First-principles data

crystal	symmetry	system	theory	remark	result	observed
Ba2SrCaS4	P2/m	-	MS-B86bl	-	E_form -2.14 eV per atom	-
AgHg2Cu3	P-3m1	-	r2SCAN	-	crystallographic density Dx 12.49 g cm⁻³; nearest-neighbor distance averaged over all atoms 2.683 Å; cell parameter a 4.450 Å; unit cell dimension c 5.423 Å; mean bond length between the Ag site and its 14 nearest neighbours 2.886 Å	-
In3Al2As2Sb3	Imm2	-	r²SCAN+D3(BJ)	-	mean atomic volume 29.7 Å³ per atom	-
PbZnSe2	Cm	-	WC	-	mean atomic volume 28.1 Å³ per atom	-
AlIn3AsSb3	Cm	-	PET-OMat-S (machine-learned potential)	-	polycrystalline longitudinal sound velocity 3.749 km s⁻¹; transverse elastic wave velocity in the polycrystal 2.082 km s⁻¹; Debye temperature from elastic constants 215.3 K	-
TiZrB2	Amm2	on the lattice of TiTaB2	PBEsol	-	electron-phonon coupling constant λ 0.367; electron mean free path λ (300 K) 5.193 nm	-
Cu2SnTe3	Cm	-	N12	-	mean atomic volume 28.4 Å³ per atom	-
Li3AgGe2O6	P21	-	PBEsol	-	E_form -1.64 eV per atom	-
Hf6ZnAg5	Cmm2	-	r²SCAN+rVV10	-	mean atomic volume 18.9 Å³ per atom	-
CaNb2Ru3	P4/mmm	-	PBEsol	-	room-temperature resistivity 27.0 uOhm cm	-
Mo2Ru3Ni	P-6m2	+6.75% shear strain between [11-20] and [1-100]	HSE06	-	theoretical band gap Eg 0.00 eV	-
InNiF6	R-3	+1.5% uniaxial strain along [0001]	HSE06	doubtful: the run may have ended in a false, metastable or unconverged electronic or spin state	magnetic moment 0.12 Bohr magnetons per atom	-
Cd3WN4	I-42m	-	r2SCAN	doubtful: two programs disagree under PBEsol	lattice thermal conductivity κL along c at 300 K 12.72 W m-1 K-1	-
RhCu2Ga	P4/mmm	-	r2SCAN	doubtful	unit cell dimension c 3.910 Å	-
zinc-blende AlSb	-	+2% uniaxial strain along [110], other dimensions held	r2SCAN	-	lowest optical phonon frequency at Γ (imaginary shown as negative) 305.7 cm^-1	-
HgMg3S2Te2	R3m	-	optB88-vdW	doubtful: the gap is so narrow that the bands may be inverted	electron effective mass 0.08 m₀	-
wurtz-stannite MgCu2SiS4	-	+1.5% biaxial strain in the (001) plane	PBEsol	-	εs 9.0	-
RbCs2NbO4	I-42m	-	SevenNet-0 (machine-learned potential)	-	Voigt–Reuss–Hill shear modulus 6.59 GPa; Hill Young's modulus EH 18.08 GPa; single-crystal elastic constant C11 30.61 GPa; single-crystal elastic constant C12 17.68 GPa; single-crystal elastic constant C13 18.87 GPa; single-crystal elastic constant C33 39.80 GPa	-
BaCaOSe	P63mc	-	PBEsol	-	E_form -2.31 eV per atom	-
Au2CuAl	P4/mmm	-	r2SCAN	-	density of states N(E) averaged over approximately EF ± 0.2 eV 0.252 states/eV per atom; average Fermi velocity 11.57 10⁵ m/s	-
RbNaAl2Si2	P4mm	-	PET-OMat-S (machine-learned potential)	without LO-TO splitting	highest-frequency Γ mode without LO–TO splitting 365 cm^-1	-
W2CuRuIr2Rh2	C222	-	MACE-MPA-0 (machine-learned potential)	-	mean atomic volume 14.4 Å³ per atom	-
ZrS2	R-3m	+1.5% biaxial strain in the (0001) plane	evGW0@r²SCAN	-	theoretical band gap Eg 1.90 eV	unstrained ZrS2 (phase not stated): band gap 1.68 eV (indirect)
LaCuAl2Ga	Fmm2	-	MACE-MPA-0 (machine-learned potential)	-	max. Γ phonon freq. (computed cell) 300.2 cm^-1; energy relative to the composition-weighted average of LaCuGa3 and LaCuAl3 in their I4mm forms -39.66 meV per atom	-